Simulation summary

* the 180° domain wall on (010) in polar orthorhombic (Pca21) HfO2, with the tetragonal pattern kept and the polar layers in register, strained across the polar axis by 0% along a and -1.5% along b: LDA on r2SCAN+rVV10 geometries (remark: not checked against measurements; may be far too low, as this method favours a form midway through the step) barrier for rigid one-step wall motion, O staying in its cation tetrahedron 61.1 mJ/m²